Ge (111) with a RhBi overlayer | r²SCAN with HSE06 band edges (remark: this method failed its lab check) | electron barrier: 0.53 eV | hole barrier: 0.12 eV
monoclinic LuNbO₄ (110)/cubic CsH (100) interface | r²SCAN+rVV10 with HSE06 band edges | valence offset (film less substrate): -1.52 eV | conduction offset (film less substrate): 0.46 eV